With r2SCAN molecular dynamics, we obtain for one impact of a neutral 50 eV Ar atom on clean W(110) surface (polar angle of incidence 55°, impact parameters of 1.28 Å and 1.59 Å with respect to two first-layer W atoms, surface temperature 0 K, depth counted downward from the top host atom) (remark: one trajectory, not a mean) a depth of the projectile (at 26 fs) of -2.01 Å, a depth of the projectile (at 30.4 fs) of -1.68 Å, a depth of the projectile (at 33.3 fs) of -1.53 Å, a depth of the projectile (at 44.7 fs) of -1.59 Å, a depth of the projectile (at 62.7 fs) of -2.29 Å and a depth of the projectile (at 84.8 fs) of -3.42 Å.
Calculations on one impact of a neutral 15 eV Ar atom on chlorinated m-HfO2(-111) with 2.3 singly coordinated and 6.9 bridging Cl per nm² (incident along the normal, aimed at a point 0.1 Å from the highest atom, which is Cl, on a line that passes 0.07 Å from Cl 2.1 Å above the top and 0.70 Å from Hf 0.2 Å below the top, slab at 0 K, depths below the host's highest atom, negative above it) with r2SCAN molecular dynamics (remark: one trajectory, not a mean) yield a depth of the projectile (at 98.8 fs) of -4.21 Å, a depth of the projectile (at 133.9 fs) of -4.73 Å and a depth of the projectile (at 166.9 fs) of -5.22 Å.
With r2SCAN molecular dynamics, we obtain for one impact of a neutral 25 eV Ar atom on clean amorphous InGaZnO4 surface (perpendicular incidence, impact site 0.1 Å from the centre of the largest hollow among the top atoms, path missing O (1.8 Å below the top) by 1.13 Å and Zn (2.4 Å below the top) by 1.83 Å, slab temperature 0 K, depth origin at the host's highest atom, increasing downward) (remark: one trajectory, not a mean; a learned potential made the glass) a depth of the projectile (at 1.2 fs) of -1.32 Å, a depth of the projectile (at 7.1 fs) of -0.67 Å, a depth of the projectile (at 13.1 fs) of -0.02 Å, a depth of the projectile (at 19.4 fs) of 0.62 Å, a depth of the projectile (at 26.6 fs) of 1.24 Å and a depth of the projectile (at 34.2 fs) of 1.78 Å.